Calculated properties

AlSb (aluminum antimonide) (space group F-43m), under uniaxial tension along [111], all other stress components relaxed
functional: PBEsol
remark: the same calculation in r2SCAN missed its lab check
ideal tensile strength (first peak of the true stress): 10.8 GPa

CdTe (space group F-43m) doped with 2.3×10²⁰ cm⁻³ As occupying 1.56% of the Te sublattice, periodic dopant array, charge state q = 0, cell fixed to the undoped r2SCAN+rVV10 lattice, no SOC
functional: LAK on r2SCAN geometries
remark: not checked against measurements
shift of the valence band edge on doping (aligned at the host's cores): 0.055 eV
spectral weight kept by the valence band edge: 91 %
share of the valence band edge on As: 4.8 %
shift of the conduction band edge on doping (aligned at the host's cores): 0.011 eV
spectral weight kept by the conduction band edge: 100 %
share of the conduction band edge on As: 0.7 %

CoSi (cobalt monosilicide) (space group P2_13), bound S–vacancy pair, with the vacancy on the Co site,, S coordinated by 3 Co and 5 Si
functional: r2SCAN+rVV10 on rescaled r2SCAN geometries
remark: not checked against measurements; the small cell strains the interstitial, raising its energy
binding energy of interstitial S to the vacancy (positive if they attract, without zero-point energy): 3.29 eV
binding energy of interstitial S to the vacancy (positive if they attract, with zero-point energy from r2SCAN): 3.32 eV

the reaction MoH2Cp2* + O* → MoH2(Cp)* + cyclo[CH(O)CHCHCHCH]* on Mo(321)
functional: harmonic transition-state theory on rev-vdW-DF2
remark: this method missed its lab check on barriers; an adsorbate's ring lies on the surface, and has nearly left its metal; the path's real top is probably higher; only an estimate, as no saddle converged
log10 of the forward rate constant in s⁻¹ (200 °C, per site at unit coverages): -11.5
log10 of the forward rate constant in s⁻¹ (300 °C, per site at unit coverages): -7.3
log10 of the forward rate constant in s⁻¹ (400 °C, per site at unit coverages): -4.3

θ-aluminum oxide (space group C2/m), nearest-neighbor N(O)–Va(Al) pair, charge 0, at a 3-fold site of O, Cs symmetry, local vibrational mode: the only one, mainly a stretch of O-N
functional: HSE06 at r2SCAN's lattice
remark: its lab check passed, but had no case like this
harmonic wavenumber: 1453 cm-1

Ir(111)-(2×2) with 0.25 ML of O in fcc sites, Cl atom (in Cl4Nb; bonded to Nb, and to Ir of the surface; Cl-Nb 2.82 Å, Cl-surface Ir 2.41 Å) of reacted NbCl5 (split into Cl4Nb (on Ir and O) and Cl (on Ir)), adsorbed at an areal density of 0.98/nm²
functional: PBEsol ΔSCF on r2SCAN+rVV10 geometries
remark: not checked against measurements; other products may be lower
core-level Cl 2p3/2 binding-energy shift (relative to Cl bonded to Nb in gaseous NbCl5, a mean over 5 such atoms, after adding the adsorbate-free surface's work function): -2.49 eV

MgZn7Se8 (space group F-43m), Mo(i), ordered compound, μi set to the pure elements
functional: HSE06
remark: a lower state may be missing; a hybrid suits this metal reservoir poorly; not checked against measurements
formation energy with Fermi level in mid gap: 3.53 eV
most stable charge with Fermi level in mid gap: 2 e
formation energy with Fermi level at valence band top (charge +3): 0.34 eV
formation energy with Fermi level at valence band top (charge +2): 1.03 eV
formation energy with Fermi level at valence band top (charge +1): 2.46 eV
formation energy with Fermi level at valence band top (charge 0): 4.72 eV

amorphous In-Zn mixed oxide with a molar In-to-Zn ratio of 1:2, O atom (neighbours Zn at 1.95 Å (which has 4 O), Zn at 2.00 Å (4 O), In at 2.10 Å (5 O), Zn at 2.45 Å (3 O); 3.34 Å from the defect) at an O vacancy (charge 0; the missing O was bonded to 1 In and 2 Zn; nearest metals Zn at 1.6 Å, Zn at 1.6 Å, In at 1.9 Å, Zn at 3.3 Å and Zn at 3.4 Å)
functional: r2SCAN with half a core hole
remark: such values missed their lab check; a learned potential made the glass
shift of the onset of the O K-edge absorption (relative to the same atom without the defect): -0.46 eV
shift of the centroid of the O K-edge absorption (relative to the same atom without the defect): -0.05 eV

amorphous Ga-Zn oxide (Ga:Zn = 5:1), Ga atom (bonded to 4 O; 2.50 Å from the defect) at an O vacancy (charge +2; the missing O was bonded to 2 Ga and 1 Zn; nearest metals Ga at 1.8 Å, Zn at 2.4 Å, Ga at 2.5 Å, Ga at 3.2 Å and Ga at 3.5 Å)
functional: r2SCAN
remark: not checked against measurements; a learned potential made the glass; without the cell's charged background, about 0.2 eV higher per unit of positive charge; with the core hole its sign may differ
initial-state Ga 1s binding-energy shift (relative to its element's mean in the defect-free film): 0.32 eV
initial-state Ga 1s binding-energy shift (relative to the same atom without the defect): 0.26 eV

hexagonal gallium(III) nitride, nearest-neighbor Ge(Ga)–F(i) pair, charge +1, spin 1/2, about C1 symmetry, nucleus: F with 1 Ga at 1.87 Å, part of the defect, 2.15 Å from the atom with the most spin
functional: HSE06
remark: this charge is never the stable one
net spin on the atom (in its Voronoi cell): 0.067 electrons
net s spin on the atom (in its PAW sphere): 0.003 electrons
net p spin on the atom (in its PAW sphere): 0.058 electrons

C2H4 on unpassivated, bare Al(111), undissociated, 0.91 molecules/nm²
functional: r2SCAN+rVV10
shortest bond from adsorbate C to surface Al: 2.04 Å
largest change in C-C bond length on adsorption: 0.206 Å
largest change in C-H bond length on adsorption: 0.011 Å

perovskite SrTiO3:Ca,Zr (1 Ca_Sr + 1 Zr_Ti per 8 f.u.), stress-free P1 structure, one SQS configuration, axes of the pseudocubic cell with a ≤ b ≤ c
functional: r2SCAN+rVV10
remark: not checked against measurements; the perovskite cell's tilts and polarity may come from its cation order; the cell is polar, so this may be a frozen ferroelectric's response; omits the quantum motion that keeps real SrTiO3 non-polar; includes local shifts around the defects
ionic polarization from formal charges: 16.1 μC/cm²

amorphous multicomponent oxide with In, Ga and Zn cations in a mole ratio of 1:3:2, mean spectrum of 64 random O atoms, pristine structure, 1 eV smearing, energy scale set by matching the ZnO peak to experiment
functional: r2SCAN with half a core hole
remark: not checked against measurements; a learned potential made the glass
peak cross-section of the O K-edge absorption (the only peak): 1.01 Mb

8-cation-layer CeO2(110) slab (fluorite, Fm-3m) in vacuum, both in-plane lattice parameters strained by +2%, bare faces
functional: r2SCAN+rVV10
remark: not checked against measurements
mean bond length of O bound to 3 cations (at the surface): 2.32 Å
mean Bader charge of O bound to 3 cations (at the surface): -1.16 e

OH/H-terminated Si(100)-(2×1) (one of each per dimer, all OH on the same side of the dimer row), C atom (in a molecule with no bond to the surface; bonded to 3 H and N; one of 6 alike) of intact adsorbed HfCp(NMe2)3, adsorbed at an areal density of 0.85/nm²
functional: HSE06 ΔSCF on r2SCAN+rVV10 geometries
remark: not checked against measurements; the surface is metastable, as it has a lower form
core-level C 1s binding-energy shift (relative to C bonded to 3 H and N in gaseous HfCp(NMe2)3): -0.34 eV

TiO2(001) (anatase, hydroxylated, terminal OH at 4.7 nm⁻²), surface Ti atom (bonded to 6 O; 1.5 Å below the adsorbate-free surface's top heavy atom) beside intact adsorbed Hf(OMe)4, adsorbed at an areal density of 0.78/nm²
functional: HSE06 ΔSCF on r2SCAN+rVV10 geometries
remark: its lab check passed, but had no case like this; the real surface's full reconstruction is left out; its calibration, in a metal, may not carry over; less sure for a transition metal in a compound
core-level Ti 2p3/2 binding energy (from the vacuum level of the adsorbate-free surface, calibrated to one measured line): 463.74 eV

HfO2 in the polar orthorhombic phase (space group Pca2_1, No. 29) with uncompensated V_O on 3.12% of O sites, (111) film at 0% biaxial strain, Hf32O62 cell, lowest unconstrained path found for polarization reversal in 32 formula units
functional: r2SCAN
remark: not checked against measurements; a path that begins at a vacancy wasn't tried
switching barrier: 53.8 meV per formula unit

β-phase Ga2O3 (010) facet with a hydroxyl layer of 5.8 terminally bound and 5.8 bridge-bonded OH per nm², surface O atom (bonded to H and Ga, and to Mg of the adsorbate; 0.2 Å below the adsorbate-free surface's top heavy atom; one of 2 alike) beside the adsorbed product of the step O-H* + MgCp2 → O-Mg(C5H5)* + CpH, adsorbed at an areal density of 0.73/nm²
functional: r2SCAN+rVV10
remark: the product may have lower forms
bond length O-H: 0.96 Å
bond length O-Ga: 1.87 Å
bond length O-Mg (to the adsorbate): 2.02 Å

solution-phase Si–Br scission by HF (halogen-etched silicon model cluster SiH2(SiH3)–Br, water as solvent), microsolvated by 3 extra waters, 1 mol/L etchant, associative route
functional: LC-ωPBE-D3(BJ)/SMD//B3LYP-D4
remark: this method missed its lab check; no saddle was found, so a constrained structure stands in for it
Gibbs energy of the second transition state relative to the separated reactants (Si-Br breaks, 25 °C): 4.9 kJ/mol

polar orthorhombic hafnia (space group Pca2_1), nearest-neighbor Ta(Hf)–Zr(Hf) pair, charge 0, spin 1/2, about C1 symmetry, nucleus: O with 3 Hf at 2.12 to 2.24 Å and 1 Ta at 2.13 Å, 2.13 Å from the atom with the most spin
functional: r2SCAN on HSE06 geometries
remark: the electron may be partly the host's own; in a test radical the isotropic part was over 25% off the all-electron value
isotropic ¹⁷O hyperfine coupling a: -2.98 MHz
axial ¹⁷O hyperfine coupling b (A∥ = a + 2b): -4.32 MHz

amorphous In-Zn oxide (In:Zn = 1:5), O atom (bonded to 1 In and 3 Zn at 1.94 to 2.13 Å), defect-free, quenched sample 4
functional: HSE06 on r2SCAN geometries
remark: such values missed their lab check; a learned potential made the glass
quadrupole coupling C_Q of ¹⁷O: 1.79 MHz

Ti-substituted Ta site in an a-Ta2O5 stack with TiN(001) electrodes on both sides and 5.2 more O per square nanometre, 2.6 Å from the outermost electrode layer at interface 1, site with 1 N + 6 O nearest neighbours, areal density 8.6×10¹³ cm⁻²
functional: LAK
remark: one site in one model; not checked against measurements
formation energy at the electrode's Fermi level (against hcp Ti and bcc Ta): -0.19 eV

gaseous GeCl3(Me-amd), name: trichloro(N,N'-dimethylacetamidinato)germane
functional: binary-encounter-Bethe (BEB) theory on G0W0 levels//ωB97X-D3(BJ)
remark: not checked against measurements
electron energy at the peak of the ionization cross section: 71 eV

amorphous Ga-Zn mixed oxide with a molar Ga-to-Zn ratio of 2:1, O atom (bonded to 3 Ga; 3.40 Å from the defect) at an O vacancy holding one H (charge -1; as H on metal; the missing O was bonded to 2 Ga and 1 Zn; nearest metals Ga at 1.6 Å, Zn at 1.8 Å, Ga at 3.1 Å, Zn at 3.4 Å and Ga at 3.5 Å)
functional: HSE06 on r2SCAN geometries
remark: such values missed their lab check; a learned potential made the glass; metals trap two of the electrons
quadrupole coupling C_Q of ¹⁷O: 5.33 MHz

m-HfO2 (001) slab in vacuum (P21/c, 6 cation layers), 2 × 1 lateral supercell, no passivation, Be_Hf ×1 and V_O ×1 per 53 Å² cell, dopants in the mid-slab layers
functional: one-shot HSE06 on r2SCAN+rVV10 orbitals and geometries
remark: not checked against measurements; the doped film is only metastable
solution energy (taking up wurtzite BeO and giving off monoclinic HfO2): 2.599 eV per Be

bare, unpassivated (10-10) AlN, C atom (in C6O5W; bonded to O and W, and to N of the surface) of reacted W(CO)6 (split into C6O5W (on Al and N) and O (on Al)), adsorbed at an areal density of 1.08/nm²
functional: PBEsol ΔSCF on r2SCAN+rVV10 geometries
remark: its lab check passed, but had no case like this; other products may be lower; less sure, as electrons probably drifted into a level that the hole pulls down
core-level C 1s binding energy (from the vacuum level of the adsorbate-free surface, calibrated to one measured line): 291.74 eV

a-InGaZnO4 with 6.9 surface OH sites per nm², band of the umbrella of CH3 bonded to Sn (2 modes per cell) at the reacting site after the step O-SnMe3* + H2O → O-SnMe2(OH)* + CH4 (earlier: SnMe4 binds at O-H and loses Me as CH4), cell area 1.2 nm²
functional: r2SCAN+rVV10
remark: such values missed their lab check in r2SCAN+rVV10; one small patch, and a learned potential made the glass; the product may have lower forms
harmonic wavenumber (intensity-weighted mean): 1200 cm-1
harmonic wavenumber with D in place of H: 927 cm-1

GaAs (space group F-43m) doped with 6.9×10²⁰ cm⁻³ B occupying 3.12% of the Ga sublattice, neutral dopants on a regular lattice, r2SCAN cell of the dopant-free crystal, SOC off
functional: TASK on r2SCAN geometries
remark: not checked against measurements
shift on doping of the lowest level into which the conduction band edge splits: -0.150 eV
spectral weight of the lowest level into which the conduction band edge splits: 82 %
shift on doping of the second-lowest level into which the conduction band edge splits: 0.250 eV
spectral weight of the second-lowest level into which the conduction band edge splits: 16 %

reaction Rh(cyclo[CH2CHCHCHCHCH])(EtCp)* → Rh(EtCp)* + cyclo[CH2CHCHCHCHCH]* on Rh(100)
functional: optB88-vdW//rev-vdW-DF2
remark: this method puts whole depositions too far uphill; an adsorbate's ring lies on the surface, and has nearly left its metal
reaction energy (each species adsorbed separately): 0.00 eV

AlP (space group F-43m) doped with 3.8×10²⁰ cm⁻³ Mg occupying 1.56% of the Al sublattice, neutral dopants on a regular lattice, r2SCAN cell of the dopant-free crystal, SOC off
functional: r2SCAN
remark: not checked against measurements; one dopant per cell can't show mixed charge states
number of free holes per dopant: 1

the reaction MoF* → Mo* + F* on Si-terminated Mo3Si(110) precovered with 14.8 Si per nm², 1.35 nm² cell
functional: rev-vdW-DF2
remark: this method missed its lab check on clean surfaces' barriers; the surface itself rearranges; the layer rearranges into a higher form than its reference, and a lower one may exist; an adsorbed state may be short-lived; the layer has a lower arrangement that the search missed; the barrier may be too high, as the path starts above the reactants' lowest state; the saddle has no imaginary mode on a rigid slab; a lower path, on which other bonds change too, may exist
reverse activation barrier from the separately adsorbed products: 0.74 eV

amorphous In-Ga mixed oxide with a molar In-to-Ga ratio of 1:5, Ga atom (with a share of the trapped electrons; neighbours O at 1.85, 1.86 and 1.92 Å; nearest metal Ga at 2.44 Å; 4.18 Å from the defect) at interstitial H (charge -1; as a hydroxyl; nearest metals Ga at 2.6 Å, Ga at 2.6 Å, Ga at 2.7 Å, Ga at 2.8 Å and Ga at 3.0 Å)
functional: r2SCAN
remark: not checked against measurements; a learned potential made the glass; metals trap two of the electrons, and in HSE06 such forms are almost never as stable as charge +1; includes a lasting rearrangement of the glass; without the cell's charged background, about 0.2 eV higher per unit of positive charge; with the core hole its sign may differ
initial-state Ga 1s binding-energy shift (relative to its element's mean in the defect-free film): 0.00 eV
initial-state Ga 1s binding-energy shift (relative to the same atom without the defect): -0.47 eV